Computed values

According to r2SCAN, Zr4AuZn5 (C2/m) has an imaginary part of the interband dielectric function at 0.5 eV of 81, an imaginary part of the interband dielectric function at 0.75 eV of 50, an imaginary part of the interband dielectric function at 1 eV of 35, an imaginary part of the interband dielectric function at 1.25 eV of 25, an imaginary part of the interband dielectric function at 1.5 eV of 22 and an imaginary part of the interband dielectric function at 2 eV of 16.
According to r2SCAN, PtRhSi2Sr (I-4m2) has an imaginary part of the interband dielectric function at 3 eV of 10 and an imaginary part of the interband dielectric function at 5 eV of 5.1.
According to r2SCAN, AuCaZn (Imm2) has an imaginary part of the interband dielectric function at 3 eV of 5.5 and an imaginary part of the interband dielectric function at 5 eV of 5.7.
According to r2SCAN, AgAu5Si (P4/mmm) has an imaginary part of the interband dielectric function at 0.5 eV of 79, an imaginary part of the interband dielectric function at 0.75 eV of 42, an imaginary part of the interband dielectric function at 1 eV of 23, an imaginary part of the interband dielectric function at 1.25 eV of 20, an imaginary part of the interband dielectric function at 1.5 eV of 17 and an imaginary part of the interband dielectric function at 2 eV of 10.
At the r2SCAN level, AlO6Sb2 (P321) shows an imaginary part of the interband dielectric function at 0.5 eV of 11, an imaginary part of the interband dielectric function at 0.75 eV of 1.8, an imaginary part of the interband dielectric function at 1 eV of 0.28, an imaginary part of the interband dielectric function at 1.25 eV of 0.08, an imaginary part of the interband dielectric function at 1.5 eV of 0.04 and an imaginary part of the interband dielectric function at 2 eV of 0.46.
At the r2SCAN level, PSb3Zr5 (P63/mcm) shows an imaginary part of the interband dielectric function at 3 eV of 12 and an imaginary part of the interband dielectric function at 5 eV of 12.
According to r2SCAN, AuPtSr2 (Amm2) has an imaginary part of the interband dielectric function at 0.5 eV of 3.5, an imaginary part of the interband dielectric function at 0.75 eV of 6.4, an imaginary part of the interband dielectric function at 1 eV of 9.2, an imaginary part of the interband dielectric function at 1.25 eV of 5.0, an imaginary part of the interband dielectric function at 1.5 eV of 9.3 and an imaginary part of the interband dielectric function at 2 eV of 12.
At the r2SCAN level, In4Mg4Zn (I4/mmm) shows an imaginary part of the interband dielectric function at 3 eV of 4.7 and an imaginary part of the interband dielectric function at 5 eV of 0.92.